First-principles data

PbSe, ultrathin sheet by r2SCAN → EA 2.96 eV
KF (Fm-3m), (001) surface, 10.6 Å film by PBE+D4 → EA 0.67 eV
BN (P-6m2), sheet, 3 layers by HSE06@PBE → EA 0.87 eV [observed: BN (cubic, F-43m): electron affinity -0.3 eV]
InBP2, (11-20) surface slab, about 7 Å thick (on the ordered crystal's own axes) by LDA → EA 4.53 eV
Bi3SbTe6 (Cm, #8), ultrathin sheet, 1 layer by LDA → EA 4.58 eV
GeCrTe3, Sb_Ge in a sheet, 1 in 6 by HSE03 (remark: doubtful) → EA 4.95 eV
In4NP2As (11-20) (R3m, #160), 8.1 Å film by PBEsol → EA 4.46 eV
CaF2, (010) surface slab, about 8 Å thick by r2SCAN+D3(BJ) → EA 1.98 eV
InAlPAs (11-20) (R3m, #160), 10.3 Å film by revPBE → EA 4.13 eV
PbS (10-10) (P6_3mc, #186), 3.6 Å film by r2SCAN → EA 3.35 eV [observed: PbS (Fm-3m): electron affinity 4.6 eV (300 K)]
ScGaN2 (11-20) (P3m1, #156), 8.4 Å film by PBE → EA 2.15 eV
HfZrO4 (P21/c), (001) surface, 10.8 Å film by PBE → EA 2.97 eV
SnGeSb4Te8 (C2/m, #12), ultrathin sheet, 2 layers by HSE06@PBE → EA 4.07 eV
α-Al2O3 (10-11) (R-3c, #167), 9.9 Å film by HSE06@PBE → EA 3.06 eV [observed: Al2O3 (phase not stated): electron affinity 1.92 eV]
SnPb3S2Se2, sheet by PBEsol (remark: doubtful) → EA 3.28 eV
SrBiS2F (P4/nmm, #129), ultrathin sheet, 2 layers by LDA → EA 4.85 eV
rock salt PbTe (001) (Fm-3m, #225), 9.8 Å film by r2SCAN → EA 3.63 eV [observed: PbTe (cubic, Fm-3m): electron affinity 4.6 eV (298 K)]
CdHgTe2 (11-20) (R3m, #160), 9.4 Å film by r2SCAN → EA 4.07 eV
Sc3GaN4 (100) (I4/mmm, #139), 4.5 Å film by PBE → EA 2.44 eV
BaSrBiCl (110) (P4/mmm, #123), 13.2 Å film by HSE06 → EA 2.75 eV
wurtzite SiGe (10-10), 6.8 Å film, hydrogen-capped by PBE → EA 3.51 eV
InAs, (110) surface slab, about 9 Å thick, with N for the outermost As by RPBE+D3(BJ) → EA 4.53 eV
trigonal Te (0001), 6.0 Å film by r2SCAN → EA 5.54 eV [observed: Te (hexagonal, P3121): electron affinity 4.44 eV]
ilmenite-type ZnGeO3 (R-3), (11-20) surface, 5.0 Å film by LDA → EA 5.41 eV
Na2PtC2 (11-20) (P-3m1, #164), 4.5 Å film by LDA → EA 2.38 eV
CdZnSSe (010) (Pmc2_1, #26), 14.1 Å film by r2SCAN → EA 4.03 eV
Sc2GaN3 (010) (Immm, #71), 6.8 Å film by PBE → EA 3.07 eV
In2SeS, ultrathin sheet by RPBE (remark: doubtful) → EA 4.56 eV
PbBrI (R3m, #160), ultrathin sheet, 3 layers by vdW-DF-cx (remark: doubtful) → EA 4.56 eV
Sb2Ge3O9, sheet by HSE06@PBE → EA 1.78 eV
CuPt-ordered GaAlAs2 (11-20), 4.1 Å film by MS2 → EA 3.68 eV
GaAlNAs (11-20) (R3m, #160), 3.5 Å film by PBE → EA 3.27 eV